Q: What does PBEsol give for hexagonal Ga1 Ge1 Ti4 [P-6m2, no. 187]?
A: The elastic constant C33 is 242.6 GPa, the elastic constant C44 is 74.53 GPa, the ν_VRH is 0.269, the polycrystalline longitudinal elastic wave velocity vl is 6.296 km s⁻¹, the transverse wave speed cT in a polycrystalline solid is 3.539 km s⁻¹ and the elastic-constant Debye temperature TD is 471.5 K.

Q: What does HSE03+SOC give for orthorhombic Cu2 Mg1 Ta1 [Pmmm, no. 47]?
A: The volume per atom is 15.2 A^3/atom.

Task: estimate the PBEsol+D3(BJ) result for AgInSnTe2Se2 [P1].
Answer: me* 0.09 mₑ

Q: What does HSE06 give for hexagonal Al2 B6 Zn1 [P6/mmm, no. 191]?
A: The theoretical electronic band gap is 0.00 eV.

Q: What does r²SCAN give for rhombohedral Ag1 Bi1 Br6 Li2 [R3, no. 146] (+3% biaxial strain in the (0001) plane)?
A: The static dielectric constant is 17.5.

Task: estimate the MACE-MPA-0 (machine-learned potential) result for tetragonal In3 Sc2 Ti1 [P4/mmm, no. 123].
Answer: volume per atom 21.3 A^3/atom

Task: estimate the r²SCAN result for trigonal Mg1 O6 Zn5 [P31m, no. 157].
Answer: hole effective mass (harmonic mean over directions) 0.731 mₑ

Q: What does PBEsol give for rhombohedral Cu3 Ir4 [R3, no. 146]?
A: The N(E) within ~0.2 eV of EF is 0.966 states/eV per atom, the GH is 113.8 GPa, the E_VRH is 300.6 GPa, the elastic constant C11 is 474.9 GPa, the elastic constant C12 is 205.5 GPa and the elastic constant C13 is 179.0 GPa.

Task: estimate the M06-HF result for tetragonal CdAs2 (cadmium diarsenide) [I4122, no. 98] (-1.6% uniaxial strain along [110]).
Answer: theoretical Eg^dir 5.339 eV

Q: What does PET-OMAD-S (machine-learned potential) give for RhAgCu2 [Pmm2]?
A: The bulk modulus B is 166 GPa.

Task: estimate the PET-OMat-S (machine-learned potential) result for trigonal Pb1 Sn5 Te6 [P-31m, no. 162].
Answer: transverse wave speed cT in a polycrystalline solid 1.656 km s⁻¹ and elastic-constant Debye temperature TD 169.8 K

Task: estimate the PBEsol result for Cr2Ir [Cmcm] (+2.25% shear strain between [100] and [010]).
Answer: lowest zone-centre optic mode frequency (negative when imaginary) 103.5 cm-1